DFT results

Formula	System	Functional	Remark	Binding energy (positive if bound) relative to 2 separate atoms of interstitial H 3.2 Å into the amorphous SiO2 (Fermi level at the CBM of monoclinic HfO2) [eV]
defect complex V_O + 2 H near the heterointerface of a monoclinic HfO₂(001) film on amorphous SiO₂	d = 0.2 Å from interface 1 into m-HfO₂	r2SCAN	one site in one model; not checked against measurements	1.97